DFT results

HSE predicts that the N–F complex (N_C–F_i) in 4H-silicon carbide (4H polytype, charge +1, spin 1/2, on the quasi-cubic site of C, about Cs symmetry, nucleus: C with 4 Si at 1.88 to 1.92 Å, 3.12 Å from the atom with the most spin, mean of 2 alike) (remark: this charge is never the stable one) has an isotropic ¹³C hyperfine coupling a of 3.38 MHz, an axial ¹³C hyperfine coupling b (A∥ = a + 2b) of 1.51 MHz, a net spin on the atom (in its Voronoi cell) of 0.011 electrons, a net s spin on the atom (in its PAW sphere) of 0.001 electrons and a net p spin on the atom (in its PAW sphere) of 0.006 electrons.